Computed values

NbCo2Pt (space group Fm-3m)
functional: PBEsol
density of states within about 0.2 eV of the Fermi level: 1.352 states/eV per atom
mean Fermi velocity: 2.143 10⁵ m/s
spin polarisation near the Fermi level: -58.27 %
largest spin moment on one atom: 0.535 μB

Cu2CrGeSe4 (space group I-42m, No. 121), biaxially strained by +1.5% in the (001) plane
functional: PBEsol
density of states within about 0.2 eV of the Fermi level: 0.427 states/eV per atom
spin polarisation near the Fermi level: 77.24 %
largest spin moment on one atom: 3.254 μB
energy relative to the unstrained cell: 1.183 meV/atom
mean in-plane stress, positive in tension: 0.765 GPa

TiV5W2 (space group I4/mmm, No. 139)
functional: LDA
density of states within about 0.2 eV of the Fermi level: 1.556 states/eV per atom

2H-niobium disulfide
functional: r²SCAN+D3(BJ)
density of states within about 0.2 eV of the Fermi level: 0.892 states/eV per atom
shear modulus (Hill average): 24.94 GPa
Young's modulus (Hill average): 64.75 GPa
energy relative to the R3m structure: 2.14 meV/atom
Poisson's ratio (Hill average): 0.298

HfNi8 (space group I4/mmm, No. 139)
functional: PBEsol
density of states within about 0.2 eV of the Fermi level: 1.315 states/eV per atom
spin polarisation near the Fermi level: -46.56 %
largest spin moment on one atom: 0.306 μB

TaNbW2 (space group Pmmm, No. 47), biaxially strained by +1.5% in the (001) plane
functional: r²SCAN
density of states within about 0.2 eV of the Fermi level: 0.717 states/eV per atom
mean Fermi velocity: 6.516 10⁵ m/s
energy relative to the unstrained cell: 6.139 meV/atom
mean in-plane stress, positive in tension: 4.021 GPa

MnOsSi2 (space group P21, No. 4)
functional: LDA
density of states within about 0.2 eV of the Fermi level: 0.726 states/eV per atom
spin polarisation near the Fermi level: -18.38 %
largest spin moment on one atom: 0.520 μB

Au5Pd (space group P4/mmm, No. 123)
functional: BLYP
density of states within about 0.2 eV of the Fermi level: 0.308 states/eV per atom

Sc4ZrAg (space group P4/mmm, No. 123), +2.4% (001) biaxial strain, out-of-plane dimension fixed
functional: r²SCAN
density of states within about 0.2 eV of the Fermi level: 1.405 states/eV per atom
energy relative to the unstrained cell: 11.07 meV/atom
mean in-plane stress, positive in tension: 3.055 GPa

Ta4AlW5 (space group P4/mmm, No. 123), +2.4% (100) biaxial strain, out-of-plane dimension fixed
functional: PBEsol
density of states within about 0.2 eV of the Fermi level: 0.787 states/eV per atom
energy relative to the unstrained cell: 31.36 meV/atom
mean in-plane stress, positive in tension: 12.06 GPa

Nb3W (space group Immm, No. 71)
functional: PBEsol
density of states within about 0.2 eV of the Fermi level: 1.030 states/eV per atom
mean Fermi velocity: 5.018 10⁵ m/s

Ir3Co4 (space group R3m, No. 160), +1% axial strain in the [1-100] direction
functional: HSE06
density of states within about 0.2 eV of the Fermi level: 0.406 states/eV per atom
spin polarisation near the Fermi level: -14.85 %
largest spin moment on one atom: 2.210 μB